Relaxed structures from a DFT study of an ordered monolayer of the alkyne C6H10 (R-C≡CH → RCC* + ½ H2, R = butyl) on bare Al(111)

They can include metastable forms, forms that only their symmetry keeps from distorting, and reference structures, such as a clean host or a free molecule. Many lattices were held, and may come from another functional. Learned potentials proposed many of the starting structures, and made any amorphous part.

A slab (12 Al, 6 C and 9 H atoms), relaxed in rev-vdW-DF2 with the first 6 atoms held:
27
Lattice="-4.2304 -2.4424 0 0 -4.8848 0 0 0 36" pbc="T T F"
Al -2.82 -3.257 1
Al 0 -3.257 1
Al -1.41 -0.814 1
Al -1.41 -4.071 3.303
Al -2.82 -1.628 3.303
Al 0 -1.628 3.303
Al -2.852 -4.915 5.682
Al -0.049 -4.89 5.655
Al -1.405 -2.434 5.884
Al -2.98 -3.266 7.927
Al -1.57 -5.683 8.219
Al -0.138 -3.292 8.331
C -0.789 -2.207 9.888
C -1.234 -1.51 10.819
H -2.619 -5.031 11.612
C -1.755 -5.64 11.946
H -0.445 -3.918 11.941
C -0.715 -4.736 12.63
H -2.158 -1.472 12.689
H -4.024 -2.878 12.806
H -2.182 -3.635 13.771
H -4.214 -4.836 14.011
C -1.235 -4.177 13.955
H -1.492 -5.015 14.627
C -0.244 -3.25 14.652
H -3.538 -6.223 14.892
H -0.653 -2.855 15.595

A slab (12 Al, 6 C and 9 H atoms), relaxed in rev-vdW-DF2 with the first 6 atoms held:
27
Lattice="-4.2304 -2.4424 0 0 -4.8848 0 0 0 36" pbc="T T F"
Al -2.82 -3.257 1
Al 0 -3.257 1
Al -1.41 -0.814 1
Al -1.41 -4.071 3.303
Al -2.82 -1.628 3.303
Al 0 -1.628 3.303
Al -2.781 -4.898 5.69
Al -4.202 -2.479 5.663
Al -1.424 -2.434 5.863
Al -4.178 -5.815 7.929
Al -2.78 -3.382 8.201
Al -1.335 -0.898 8.334
C -2.034 -1.937 9.9
C -2.58 -2.628 10.781
H -4.112 -3.935 11.382
C -3.297 -3.332 11.833
H -2.628 -4.054 12.342
H -0.371 -4.123 12.335
C -3.899 -2.353 12.86
H -3.098 -6.59 13.258
H -1.202 -1.227 13.611
C -0.369 -0.623 14.013
H -3.903 -3.787 14.479
H -1.565 -3.79 14.633
C -0.883 -4.536 15.074
H -0.048 -3.981 15.536
H -1.425 -5.057 15.878

A slab (12 Al, 6 C and 9 H atoms), relaxed in rev-vdW-DF2 with the first 6 atoms held:
27
Lattice="-4.2304 -2.4424 0 0 -4.8848 0 0 0 36" pbc="T T F"
Al -2.82 -3.257 1
Al 0 -3.257 1
Al -1.41 -0.814 1
Al -1.41 -4.071 3.303
Al -2.82 -1.628 3.303
Al 0 -1.628 3.303
Al -0.022 -4.836 5.654
Al -1.396 -2.395 5.676
Al -2.82 -4.896 5.893
Al -2.888 -3.089 7.918
Al -0.09 -3.104 8.224
Al -1.44 -5.536 8.377
C -2.709 -5.544 9.932
C -3.665 -5.565 10.733
H -1.409 -2.662 11.29
C -0.488 -3.087 11.738
H -0.753 -4.121 12.037
H -4.142 -3.659 12.666
C -0.097 -2.261 12.978
H -3.37 -5.077 13.384
H -2.12 -1.914 13.646
C -1.173 -2.307 14.06
H -1.375 -3.362 14.325
H -0.595 -0.466 15.082
C -0.781 -1.528 15.315
H -4.087 -4.376 15.758
H -1.569 -1.572 16.083

A slab (12 Al atoms), relaxed in rev-vdW-DF2 with the first 6 atoms held:
12
Lattice="-4.2304 -2.4424 0 0 -4.8848 0 0 0 36" pbc="T T F"
Al -2.82 -3.257 1
Al 0 -3.257 1
Al -1.41 -0.814 1
Al -1.41 -4.071 3.303
Al -2.82 -1.628 3.303
Al 0 -1.628 3.303
Al -2.821 -4.884 5.778
Al -0.001 -4.884 5.778
Al -1.411 -2.442 5.777
Al -4.23 -5.703 8.163
Al -2.82 -3.26 8.162
Al -1.409 -0.818 8.159

A slab (28 Al, 12 C and 18 H atoms), relaxed in rev-vdW-DF2 with the first 14 atoms held:
58
Lattice="-5.6405 -4.8848 0 1.4101 -7.3272 0 0 0 36" pbc="T T F"
Al -4.23 -10.584 1
Al -2.82 -8.141 1
Al 0 -8.141 1
Al -4.23 -5.699 1
Al -1.41 -5.699 1
Al -2.82 -3.257 1
Al 0 -3.257 1
Al -4.23 -8.956 3.303
Al -1.41 -8.956 3.303
Al -2.82 -6.513 3.303
Al 0 -6.513 3.303
Al -4.23 -4.071 3.303
Al -1.41 -4.071 3.303
Al 0 -1.628 3.303
Al -2.835 -9.764 5.626
Al -1.431 -7.363 5.611
Al -4.216 -7.332 5.623
Al -0.003 -0.014 5.64
Al -2.809 -4.866 5.717
Al -0.03 -4.875 5.674
Al -1.422 -2.481 5.717
Al -4.192 -10.596 7.95
Al -0.005 -8.144 7.981
Al -1.425 -5.808 8.002
Al -4.238 -5.738 8
Al 0.098 -3.275 8.03
Al -2.844 -3.227 8.116
Al -2.825 -8.163 8.686
C -1.533 -4.03 9.468
C -0.994 -4.379 10.546
C -2.659 -8.151 10.63
H -4.243 -10.567 10.669
H 0.103 -6.86 11.004
C 0.674 -6.017 11.435
H -3.815 -4.691 11.593
C -0.292 -4.846 11.723
C -2.401 -8.162 11.833
H -5.022 -5.969 11.813
H 0.285 -4 12.149
C -4.558 -5.095 12.303
H -1.035 -5.149 12.488
C -4.188 -11.36 12.666
H -1.448 -1.731 12.759
H -3.687 -10.488 13.123
H -2.665 -2.953 13.128
C -1.987 -8.242 13.227
H -4.017 -5.46 13.192
C -0.876 -9.291 13.44
H 0.754 -6.866 13.429
H -1.623 -7.252 13.57
H -2.85 -8.482 13.879
H 0.214 -2.75 14.433
H -0.955 -4.036 14.813
C -1.791 -2.019 14.884
C -0.644 -3.011 15.076
H -0.051 -8.338 15.196
H -2.632 -2.286 15.55
H -0.291 -3.026 16.119

A slab (28 Al, 12 C and 18 H atoms), relaxed in rev-vdW-DF2 with the first 14 atoms held:
58
Lattice="-9.8709 -2.4424 0 0 -4.8848 0 0 0 36" pbc="T T F"
Al -7.051 -5.699 1
Al -4.23 -5.699 1
Al -8.461 -3.257 1
Al -5.641 -3.257 1
Al -2.82 -3.257 1
Al 0 -3.257 1
Al -1.41 -0.814 1
Al -8.461 -6.513 3.303
Al -7.051 -4.071 3.303
Al -4.23 -4.071 3.303
Al -1.41 -4.071 3.303
Al -5.641 -1.628 3.303
Al -2.82 -1.628 3.303
Al 0 -1.628 3.303
Al -2.814 -4.86 5.603
Al -8.461 -4.837 5.61
Al -5.636 -4.832 5.636
Al -7.053 -2.42 5.622
Al -1.426 -2.398 5.621
Al -4.25 -2.448 5.706
Al -0.015 -0.017 5.696
Al -9.846 -5.677 7.83
Al -4.171 -5.671 7.889
Al -7.029 -5.661 7.991
Al -8.414 -3.229 8.117
Al -2.766 -3.224 8.094
Al -5.65 -3.207 8.238
Al -1.384 -0.773 8.288
C -0.062 -0.865 9.803
C -4.551 -3.342 9.887
C -8.935 -3.373 10.555
C -3.722 -3.457 10.804
H -6.863 -6.466 11.151
H -7.033 -4.054 11.153
H -1.849 -4.133 11.456
C -7.873 -3.454 11.551
H -1.868 -1.608 11.593
C -2.724 -3.577 11.855
C -7.337 -2.089 12.012
H -8.184 -6.339 12.332
H -8.262 -4.01 12.426
C -2.255 -2.226 12.422
H -3.129 -4.202 12.675
H -5.292 -5.246 12.796
H -5.503 -2.885 12.8
H -3.123 -1.691 12.846
H -0.316 -2.937 13.034
C -6.328 -2.24 13.149
H -0.32 -0.405 13.309
C -1.173 -2.403 13.486
C -5.769 -5.79 13.628
H -6.566 -5.146 14.035
H -6.806 -2.769 13.995
C -0.701 -1.084 14.089
H -1.551 -3.061 14.289
H -5.017 -5.929 14.422
H -1.527 -0.565 14.602
H -9.768 -3.682 14.826

A slab (28 Al, 12 C and 18 H atoms), relaxed in rev-vdW-DF2 with the first 14 atoms held:
58
Lattice="-9.8709 -2.4424 0 0 -4.8848 0 0 0 36" pbc="T T F"
Al -7.051 -5.699 1
Al -4.23 -5.699 1
Al -8.461 -3.257 1
Al -5.641 -3.257 1
Al -2.82 -3.257 1
Al 0 -3.257 1
Al -1.41 -0.814 1
Al -8.461 -6.513 3.303
Al -7.051 -4.071 3.303
Al -4.23 -4.071 3.303
Al -1.41 -4.071 3.303
Al -5.641 -1.628 3.303
Al -2.82 -1.628 3.303
Al 0 -1.628 3.303
Al -2.812 -4.851 5.607
Al -8.463 -4.831 5.611
Al -5.635 -4.827 5.636
Al -7.054 -2.414 5.621
Al -1.428 -2.394 5.625
Al -4.245 -2.445 5.707
Al -0.017 -0.011 5.699
Al -9.852 -5.674 7.835
Al -4.167 -5.671 7.877
Al -7.028 -5.659 7.991
Al -8.413 -3.224 8.109
Al -2.775 -3.228 8.127
Al -5.651 -3.207 8.224
Al -1.383 -0.774 8.291
C -0.051 -0.857 9.802
C -4.523 -3.329 9.861
C -8.935 -3.347 10.568
C -3.662 -3.429 10.752
H -6.872 -6.417 11.104
H -7.03 -4.01 11.169
H -1.752 -4.029 11.37
C -7.867 -3.4 11.558
H -1.896 -1.517 11.582
C -2.65 -3.531 11.791
C -7.329 -2.025 11.984
H -8.173 -6.273 12.304
C -2.241 -2.177 12.396
H -8.248 -3.933 12.451
H -3.019 -4.2 12.592
H -5.276 -5.16 12.694
H -5.479 -2.799 12.758
H -3.126 -1.7 12.849
H -0.267 -2.828 12.954
C -6.299 -2.148 13.106
H -0.347 -0.313 13.288
C -1.134 -2.338 13.436
C -5.736 -5.686 13.546
H -6.528 -5.036 13.952
H -6.761 -2.66 13.972
C -0.698 -1.016 14.059
H -1.471 -3.028 14.231
H -4.97 -5.804 14.33
H -1.536 -0.533 14.59
H -9.754 -3.6 14.787

A slab (28 Al atoms), relaxed in rev-vdW-DF2 with the first 14 atoms held:
28
Lattice="-5.6405 -4.8848 0 1.4101 -7.3272 0 0 0 36" pbc="T T F"
Al -4.23 -10.584 1
Al -2.82 -8.141 1
Al 0 -8.141 1
Al -4.23 -5.699 1
Al -1.41 -5.699 1
Al -2.82 -3.257 1
Al 0 -3.257 1
Al -4.23 -8.956 3.303
Al -1.41 -8.956 3.303
Al -2.82 -6.513 3.303
Al 0 -6.513 3.303
Al -4.23 -4.071 3.303
Al -1.41 -4.071 3.303
Al 0 -1.628 3.303
Al -2.818 -9.784 5.658
Al -4.227 -7.347 5.658
Al -1.413 -7.348 5.656
Al -2.818 -4.903 5.658
Al 0.002 -4.9 5.657
Al -1.411 -2.46 5.661
Al 0 -0.018 5.652
Al -4.214 -10.616 8.035
Al -2.806 -8.177 8.038
Al 0.01 -8.174 8.04
Al -4.218 -5.738 8.039
Al -1.399 -5.736 8.04
Al -2.806 -3.287 8.047
Al 0.014 -3.29 8.045

A slab (16 Al, 6 C and 9 H atoms), relaxed in rev-vdW-DF2 with the first 8 atoms held:
31
Lattice="-5.6405 0 0 0 -4.8848 0 0 0 36" pbc="T T F"
Al -2.82 -3.257 1
Al 0 -3.257 1
Al -4.23 -0.814 1
Al -1.41 -0.814 1
Al -4.23 -4.071 3.303
Al -1.41 -4.071 3.303
Al -2.82 -1.628 3.303
Al 0 -1.628 3.303
Al -1.373 -2.465 5.665
Al -5.602 -0.024 5.661
Al -2.815 -0.014 5.653
Al -4.248 -2.439 5.826
Al -1.426 -0.812 7.943
Al -2.725 -3.297 7.99
Al -5.557 -3.311 8.167
Al -4.194 -0.842 8.187
C -5.239 -1.996 9.73
C -5.529 -1.634 10.887
H -1.988 -3.176 11.073
H -2.95 -1.792 11.566
H -4.182 -3.922 11.945
C -2.413 -2.673 11.963
H -0.889 -0.238 12.066
C -0.343 -1.194 12.192
C -3.398 -3.611 12.651
C -1.279 -2.217 12.874
H -5.122 -0.98 12.852
H -2.894 -4.518 13.027
H -0.686 -3.088 13.205
H -3.883 -3.125 13.515
H -1.687 -1.748 13.788

A slab (16 Al, 6 C and 9 H atoms), relaxed in rev-vdW-DF2 with the first 8 atoms held:
31
Lattice="2.8203 4.8848 0 -2.8203 4.8848 0 0 0 36" pbc="T T F"
Al 0 1.628 1
Al -1.41 4.071 1
Al 1.41 4.071 1
Al 0 6.513 1
Al 0 3.257 3.303
Al -1.41 5.699 3.303
Al 1.41 5.699 3.303
Al 0 8.141 3.303
Al 0.009 0.019 5.638
Al -1.415 2.487 5.667
Al 1.414 2.497 5.678
Al 0.021 4.888 5.761
Al -0.018 1.539 7.952
Al -0.017 6.577 8.006
Al -1.42 4.068 8.175
Al 1.417 4.071 8.343
C 0.162 3.926 9.909
C -0.792 3.87 10.709
H 0.049 8.231 11.163
H 0.249 0.984 11.328
C -1.902 3.828 11.653
C -2.307 5.218 12.182
H -0.307 5.995 12.398
H -1.625 3.173 12.502
H 0.92 3.042 12.795
H 2.417 5.098 12.788
C -1.211 5.871 13.022
C 1.18 2.334 13.6
H -0.926 5.186 13.843
H 0.294 2.221 14.248
H -0.842 7.675 14.208

A slab (16 Al, 6 C and 9 H atoms), relaxed in rev-vdW-DF2 with the first 8 atoms held:
31
Lattice="2.8203 4.8848 0 -2.8203 4.8848 0 0 0 36" pbc="T T F"
Al 0 1.628 1
Al -1.41 4.071 1
Al 1.41 4.071 1
Al 0 6.513 1
Al 0 3.257 3.303
Al -1.41 5.699 3.303
Al 1.41 5.699 3.303
Al 0 8.141 3.303
Al 0.009 0.022 5.637
Al -1.413 2.492 5.666
Al 1.417 2.499 5.674
Al 0.023 4.891 5.768
Al -0.012 1.548 7.954
Al -0.013 6.586 8.013
Al -1.414 4.073 8.175
Al 1.42 4.078 8.338
C 0.176 3.963 9.911
C -0.775 3.915 10.715
H 0.068 8.265 11.146
H 0.21 1.01 11.327
C -1.892 3.868 11.647
C -2.315 5.252 12.179
H -0.323 6.057 12.346
H -1.62 3.213 12.498
H 0.908 3.093 12.757
H 2.425 5.115 12.804
C -1.211 5.928 12.992
C 1.178 2.392 13.565
H -0.901 5.253 13.813
H 0.3 2.28 14.224
H -0.839 7.74 14.162
